Task: estimate the r2SCAN+rVV10 result for KLiNiC2 (Cm).
Answer: volume per atom 19.6 Å3/atom